Compound & Symmetry & Case & Functional & Remark & Result \\
\hline
cubic Zn$_4$IrY & F-43m & neutral vacant Ir site ($\mathrm{Va_{Ir}}$), 24 atoms per supercell & hybrid DFT (HSE06) & - & theoretical E$_{LUMO}$ − E$_{HOMO}$ 0.000 eV \\
tetragonal AgNi$_2$Zr$_2$ & P4/mbm & Cu-on-Ni substitution ($\mathrm{Cu_{Ni}}$), sublattice concentration 1/12 & DFT-PBEsol & - & substitutional energy 0.6 eV \\
orthorhombic Pt$_5$RuTi$_2$ & Pbam & neutral Ti-on-Ru antisite defect ($\mathrm{Ti_{Ru}}$), 32-atom supercell, referenced to the pure elements & r2SCAN+SOC & doubtful: it includes the strain energy of another functional's geometry & E$_{form}$ -0.7 eV \\
orthorhombic Ag$_5$Pd & Cmmm & - & MS-B86bl & - & electronic DOS in a window of about ±0.4 eV centered on the Fermi energy 0.277 states/eV per atom \\
trigonal FeZn$_{11}$Hg$_6$Se$_{18}$ & P31m & - & MS-PBEl & - & max. atomic spin moment m$_s$ 3.421 μB \\
tetragonal ZnMgO$_2$ (100) & P-4m2 & film thickness 8.1 Å & PBEsol+D3(BJ) & doubtful: it includes the strain energy of another functional's geometry & surface energy σ 1.5 J/m² \\
monoclinic Ga$_5$In$_3$N$_8$ & Cm & Zn-on-In substitution ($\mathrm{Zn_{In}}$) (site 2 of 3), sublattice concentration 1/6 & hybrid DFT (HSE06) & - & theoretical maximum gap around the Fermi energy 1.831 eV; theoretical E$_{LUMO}$ − E$_{HOMO}$ 0.000 eV \\
cubic InAuAg$_2$ & Fm-3m & - & DFT-PBEsol & - & volume 18 A^3/atom \\
trigonal SnGeSeTe & P3m1 & neutral vacant Te site ($\mathrm{Va_{Te}}$) (site 1 of 3), 48 atoms per supercell & hybrid DFT (HSE06) & - & theoretical E$_{LUMO}$ − E$_{HOMO}$ 0.136 eV \\
monoclinic V$_2$PtTe$_6$ & C2/m & 2D sheet, 1 monolayer & r2SCAN+D3(BJ)-ATM & - & vacuum work function 5.1 eV \\
tetragonal AlNiScN (100) & P4/nmm & film thickness 5.0 Å & hybrid DFT (HSE06) & doubtful: it includes the strain energy of another functional's geometry & surface energy σ 1.8 J/m² \\
cubic GaCuHfSc & F-43m & - & DFT (r2SCAN) & - & formation energy per atom -0.4 eV atom⁻¹ \\
hexagonal lanthanum scandium oxide (LaScO$_3$) & P-6m2 & (11-20) surface, film thickness 14.8 Å & hybrid DFT (HSE06) & - & surface energy σ 1.7 J/m² \\
BaSi & Pnma & neutral Si vacancy, 32-atom cell & DFT-PBEsol & - & electronic DOS in a window of about ±0.4 eV centered on the Fermi energy 0.515 states/eV per atom \\
spinel VMg$_2$O$_4$ & - & Li-on-vanadium substitution ($\mathrm{Li_{V}}$), Li doping level: 12.5% & DFT (r2SCAN) & - & a-axis lattice constant 8.359 Å; average nearest-neighbor distance at the 4-coordinate dopant site 2.076 Å; lattice volume change on a per-atom basis 1.147 % \\
monoclinic Zn$_2$Ca$_3$Sr$_4$ (010) & C2/m & film thickness 6.3 Å & HSEsol & - & vacuum work function 2.8 eV \\